First-principles data

AuInSb [F-43m, cubic], neutral In_Au, 48-atom cell, chemical potentials of the pure elements
functional: PBEsol
E_f: 0.76 eV

C3Ti5V [Cmmm, orthorhombic], neutral Vac_V, 36-atom cell, chemical potentials of the pure elements
functional: PBEsol
E_f: 4.95 eV

BaGa2Mg3 [P-1, triclinic], neutral V_Mg (next to 3 Ga and 6 Mg), 36-atom cell, chemical potentials of the pure elements
functional: PBEsol
E_f: 1.25 eV

ordered In1.5Ga1.5N2As [P3m1, trigonal], neutral As_Ga (site 2 of 3), 36-atom cell, chemical potentials of the pure elements
functional: PBEsol
E_f: 2.02 eV